transition-state theory on HSE06-D3(BJ)//r2SCAN+rVV10 predicts that the reaction O-H* + Hf(NEtMe)4 → O-Hf(NEtMe)3* + HNEtMe (Hf(NEtMe)4 = tetrakis(ethylmethylamido)hafnium) on OH-covered m-HfO2(-111) (terminal hydroxyls: 2.3 nm⁻², bridging hydroxyls: 2.3 nm⁻²) (1.31 nm² supercell, gas pressure 10 Pa) (remark: r2SCAN+rVV10 missed its lab check on sticking probabilities) has a common logarithm of the net per-site reaction rate in s⁻¹ at 150 °C, competition from other reactions ignored of 4.1, a common logarithm of the net per-site reaction rate in s⁻¹ at 250 °C, competition from other reactions ignored of 4.1, a common logarithm of the net per-site reaction rate in s⁻¹ at 350 °C, competition from other reactions ignored of 4.0 and a common logarithm of the net per-site reaction rate in s⁻¹ at 450 °C, competition from other reactions ignored of 4.0.
transition-state theory on r2SCAN+rVV10 predicts that the reaction [C2H5O]* + HfCl4 → Cl* + [C2H5O]HfCl3 at a full inhibitor layer of ethanol (bound by EtOH → C2H5O* + ½ H2; 6.7 per nm²), less one molecule per cell, on clean W(110) surface (1.48 nm² supercell, gas pressure 10 Pa) (remark: not checked against measurements; from a constrained structure, not a true saddle; the reference layer relaxed to a lower form; the top may be a constrained point on the way into the layer; with estimated vibrations) has a log10 of the prefactor of the reaction from the adsorbed state in s⁻¹ at 250 °C of 11.3.
transition-state theory on ωB97M-V//r2SCAN+rVV10 gives Mo(CO)6 adsorbed on a full inhibitor layer of octylphosphonic acid (bound by OctPO3H2 + OH* → PC8H18O3* + H2O; 4.1 per nm²), less one molecule per cell, on non-crystalline SiO2 with 4.1 surface OH groups per square nanometer (1.45 nm² supercell, gas pressure 10 Pa) (remark: not checked against measurements; one patch of a glass that a learned potential made; the reference layer relaxed to a lower form; the slab has a lower form; with estimated vibrations) a log10 θ_mol,eq (fractional, non-reactive) at 250 °C of -8.2.
optB88-vdW//r2SCAN+rVV10 predicts that the reaction Hf(NMe2)4 → C8H23HfN4* + H* (by C-H scission; Hf(NMe2)4 = tetrakis(dimethylamido)hafnium) at a full inhibitor layer of pentanenitrile (bound by BuCN → C5H8N* + ½ H2; 2.5 per nm²), less one molecule per cell, on clean Ru(0001) surface (1.57 nm² surface unit cell) (remark: not checked against measurements; a higher saddle may lie on the way; an unconfirmed saddle) has an apparent activation energy relative to the separated reactants of -1.39 eV, an Ea from the adsorbed state of 0.51 eV and a shift of the transition-state energy by the inhibitor, inhibited less uninhibited surface, each at its best site of 1.34 eV.